Simulation summary

Task: estimate the r2SCAN+U result for MnMo5O12 [P-1].
Answer: atomic volume 11.3 Å³ per atom

Q: What does HSE06 give for TiGeSiO6 [Cc]?
A: The computed smallest direct gap is 6.26 eV and the density ρ is 2.69 g/cm³.

Q: What does r2SCAN+rVV10 give for Fr2GeF6 [Fm-3m]?
A: The E_f is -3.02 eV/atom.

Q: What does r2SCAN+rVV10 give for Pb3EuCl8 [R-3m]?
A: The E_f is -1.71 eV/atom.

Q: What does r2SCAN give for CaOs2Ge2 [I4/mmm]?
A: The atomic volume is 18.1 Å³ per atom.

Q: What does PBE give for CrPt2AuZn2 [P4mm]?
A: The atomic volume is 15.1 Å³ per atom.

Task: estimate the r2SCAN+rVV10 result for Hf2NF2 [P-3m1].
Answer: E_f -2.55 eV/atom

Task: estimate the r2SCAN result for K3TlS2 [Pn-3m].
Answer: density ρ 3.21 g/cm³ and E_coh per atom 2.79 eV/atom